At the LDA level, a 2D sheet of HfSe$_2$ (hafnium diselenide) (both in-plane lattice constants changed by -0.8%) shows an ionization potential of 5.48 eV.